Computed values

crystal	symmetry	system	method	remark	result
HfO2 + 6.25 at.% Lu (cation basis), orthorhombic Pbca, antipolar, with 1.56% of O sites empty to balance the dopant charge	-	film constrained in plane to the (001) net of the polar phase, biaxially strained by 0%, own lowest-energy orientation, alloy modeled by one Hf30Lu2O63 SQS	r2SCAN+rVV10	not checked against measurements	short lattice constant of the pseudocubic cell 5.029 Å; second-longest pseudocubic lattice parameter 5.059 Å; longest edge of the pseudocubic cell 5.238 Å
intermediate in the gas-phase ligand-exchange reaction Mo(CH3)2Cl2 + Al(CH3)3 → Mo(CH3)3Cl + Al(CH3)2Cl	-	triplet state, old and new bonds both present	PBE0-D3(BJ)//ωB97X-D3(BJ)	not checked against measurements	H − H(separated reactants) at 298 K -79.5 kJ/mol
anatase titania	I41/amd, No. 141	Co-for-Ti substitution, charge -1, spin 2, about Cs symmetry, nucleus: Co with 6 O at 1.88 to 2.09 Å, part of the defect and with the most spin	r2SCAN on HSE06 geometries	-	Voronoi spin population of the atom 3.067 electrons
H elimination from adsorbed cyclo[C(CHCH2)CHCHCHCH] to adsorbed cyclo[C(CHCH2)CCHCHCH] plus adsorbed H on the Al-terminated NiAl(100) surface	-	-	rev-vdW-DF2	not checked against measurements	surface reaction energy ΔE, each adsorbate in its own cell 0.32 eV
4H-silicon carbide	P63mc, No. 186	complex of an Al-for-Si substitution and a F-for-C substitution, 4H polytype, charge +1, spin 1/2, on the hexagonal site of Si and the quasi-cubic site of C, about Cs symmetry, nucleus: Si with 4 C at 1.87 to 1.91 Å, 2.89 Å from the atom with the most spin, mean of 2 alike	DD-PBE0 on HSE06 geometries	this charge is never the stable one; the isotropic part lacks core polarization	isotropic part of the ²⁹Si hyperfine tensor -26.6 MHz; anisotropic ²⁹Si hyperfine constant b (A∥ = a + 2b) -1.16 MHz
θ-Al2O3	C2/m	Hf on Al's site next to a vacancy of Al, charge -1, spin 1/2, on the Al site with 4 O at a mean 1.77 Å and the Al site with 6 O at a mean 1.93 Å, about Cs symmetry, nucleus: Al with 6 O at 1.80 to 2.08 Å, part of the defect, 6.32 Å from the atom with the most spin	r2SCAN on HSE06 geometries	-	quadrupole coupling constant CQ(²⁷Al) -10.6 MHz; Voronoi spin population of the atom 0.000 electrons
aqueous cleavage of the Si-O bond of SiF-O at a corner of the cube Si8O12, whose other corners bear H (a cluster model of SiO2) by OH⁻	-	microsolvated by 3 extra waters, 1 mol/L etchant, associative route	ωB97M-V/C-PCM//B3LYP-D4	this method missed its lab check	maximum Gibbs energy rise from the reactants or any minimum to a later transition state at 25 °C 55.4 kJ/mol; base-10 logarithm of the per-bond Eyring rate in s⁻¹ at 25 °C and an etchant concentration of 1 mol L⁻¹ 3.1
zinc-blende gallium(III) arsenide	F-43m, No. 216	complex of a N-for-As substitution and a Si-for-Ga substitution, charge -1, Cs symmetry, local vibrational mode: the 2nd highest of 5	r²SCAN	-	KE(defect N)/KE(mode) 0.91; mode KE fraction on one Ga at 1.97 Å from defect N (higher of 2 values) 0.03; mode KE fraction on one Ga at 1.97 Å from defect N (lower of 2 values) 0.03; angle between ⟨110⟩ and the displacement of the defect N atom 0 deg
V_O–H complex near the a-La2O3/a-SiO2 interface	-	6.0 Å into the a-SiO2 from interface 1	HISS	one site in one model; the passivant doesn't stay bonded at the defect; includes a wider rearrangement of the stack; its depth differs with its charge; the same calculation in HSE06 missed its lab check	Et − Ev (+3/+1), a-La2O3 2.21 eV
TiN/o-HfO2/TiN stack in short circuit ((001)-oriented Pca2_1 film, Ti-terminated (111) electrodes)	-	8 cation planes thick, rock-salt TiN strained to fit the film, abrupt single-domain model, polarization counted from cubic fluorite, with 1/2 O removed for each outermost cation at its top interface	r2SCAN+rVV10	not checked against measurements	[E(P↑) − E(P↓)]/A -0.06 J/m2; top-electrode voltage that equalises the energies of the two polarisation states (to first order) 0.06 V
cubic gallium(III) phosphide	-	complex of a Cd-for-Ga substitution and an O-for-P substitution, charge -1, spin 1/2, about C3v symmetry, nucleus: Ga with 1 O at 2.05 Å and 3 P at 2.38 to 2.40 Å, with the most spin, mean of 3 alike	DD-PBE0 on HSE06 geometries	this charge is never the stable one; probably depends on the cell's size	Voronoi spin population of the atom 0.101 electrons
monoclinic IGZO	P2/m, No. 10	complex of a Sn-for-In substitution and a W-for-In substitution, cation-ordered, two In sites, one 6-fold O-coordinated at a mean 2.19 Å, the other 6-fold O-coordinated at a mean 2.19 Å, total moment 1 μB (charge +3) and 2 μB (charge +2), metastable at charge +2	HSE	the pair isn't bound at some charges; such energies were too low in their lab check	optical ionization energy (vertical) for electron detrapping from charge +2 1.64 eV; vertical optical emission energy, defect to valence band, charge +2 before capture 1.38 eV
C	Fd-3m	Be on C's site, charge +1, spin 3/2, about Td symmetry, nucleus: C with 4 C at 1.53 to 1.55 Å, 3.9 Å from the atom with the most spin, mean of 12 alike	HSE	-	¹³C hyperfine tensor eigenvalue with the smallest absolute value 2.55 MHz; ¹³C hyperfine principal value A2 (intermediate in magnitude) 2.73 MHz; principal ¹³C hyperfine coupling constant of largest magnitude 8.12 MHz; core polarisation term of the ¹³C isotropic HFCC -1.98 MHz
antiparallel bilayer of H-WTe2 on PtS2 in AbC BaB stacking	-	stacking sequence read from the bottom up, capital letters denote anions, lattice-matched by strain	r2SCAN+rVV10	not checked against measurements	energy relative to AbC AcA stacking 18.60 meV per unit cell; perpendicular distance between facing atomic planes of neighbouring layers 3.285 Å; electrostatic potential jump from the vacuum below to the vacuum above 237.0 mV; ω_shear (rigid layers) 14.1 cm-1; rigid-layer breathing mode frequency 25.1 cm-1; interlayer electron transfer (bottom to top) -7.17 ×10¹² cm⁻²
a-InGaZnO (In:Ga:Zn = 1:1:2)	-	O atom (bonded to 4 Zn; 3.11 Å from the defect) at an O vacancy (charge +2; the missing O was bonded to 1 Ga and 3 Zn; nearest metals Zn at 1.7 Å, Zn at 2.4 Å, Ga at 2.4 Å, Zn at 3.0 Å and Ga at 3.3 Å)	LAK on r2SCAN geometries	such values missed their lab check; a learned potential made the glass; includes a lasting rearrangement of the glass; the sign means little, as η is near 1	electric quadrupole coupling constant C_Q of the O-17 nucleus -1.02 MHz
hexagonal gallium(III) nitride	-	complex of a Ca-for-Ga substitution and a Ga vacancy, μ_tot(q = -2) = 2 μB, μ_tot(q = -3) = 1 μB	DD-r2SCAN	one charge is never the lowest (negative U); the pair isn't bound at some charges; such values missed their lab check	structural relaxation energy of the q = -2 state from the atomic positions of the q = -3 state 0.57 eV; Huang–Rhys factor in charge state -2, starting from the geometry of charge state -3 13; effective phonon energy ħΩ in charge state -2, along the -2/-3 configuration coordinate 36 meV; structural relaxation energy of the q = -3 state from the atomic positions of the q = -2 state 0.65 eV; Huang–Rhys factor in charge state -3, starting from the geometry of charge state -2 15; effective phonon energy ħΩ in charge state -3, along the -2/-3 configuration coordinate 39 meV